compound; symmetry; functional; result
Rh4ZnB3; Pmmm; DFT (r2SCAN); mean interband ε2 from 800 to 2500 nm 27
BaSrPd; C2/m, monoclinic; r2SCAN+rVV10; "width of hyperbolic range 0.00 eV; mean interband ε2 from 800 to 2500 nm 22"
TlHCO2; Pnna; DFT (r2SCAN); "bulk over shear modulus 2.08; longitudinal sound speed 1.98 km/s; transverse sound speed 1.07 km/s; mean sound speed 1.20 km/s; Debye temperature 143 K; minimum lattice thermal conductivity 0.37 W/(m K)"
Pd4Cu3In2; C2/m, monoclinic; DFT (r2SCAN); "absorption of a small sphere in water (400 to 700 nm) 26 μm²/μm³; absorption of a small sphere in water (700 to 1350 nm) 4.6 μm²/μm³"
NiCr2O6; P-1, triclinic; r2SCAN+U; "energy above hull 108 meV/atom; density 4.10 g/cm³"
SrAg2SnSe2S2; C2, monoclinic; r2SCAN+rVV10; "field gradient Vzz (Sn) 1.52 ×10²¹ V/m²; field gradient's asymmetry (Sn) 0.77; field gradient Vzz (Se) 26.1 ×10²¹ V/m²; field gradient's asymmetry (Se) 0.61; field gradient Vzz (S) 11.2 ×10²¹ V/m²; field gradient's asymmetry (S) 0.70"
SrUMoO6; C2/c, monoclinic; r2SCAN+U; "energy above hull 133 meV/atom; density 6.18 g/cm³"
CuGa5S8; P-42m, tetragonal; DFT (r2SCAN); "bulk over shear modulus 1.64; longitudinal sound speed 4.99 km/s; transverse sound speed 2.90 km/s; mean sound speed 3.21 km/s; Debye temperature 349 K; minimum lattice thermal conductivity 0.80 W/(m K)"